DFT results

According to PBEsol on r2SCAN geometries, As on C's site at the single Shockley stacking fault (4,2) on (0001) in silicon carbide (space group P6_3mc) (6H polytype, Zhdanov numbers counted towards the Si face, charge +1) (remark: not checked against measurements) has a dopant segregation energy at the site closest to the fault plane, taken from the side of the polar fault with the lower dopant energy, negative values meaning segregation is favored of 0.100 eV and a minimum segregation energy over sites near the planar fault, for the side of the polar fault on which the defect has the lower energy, negative if bound to the fault of -0.020 eV.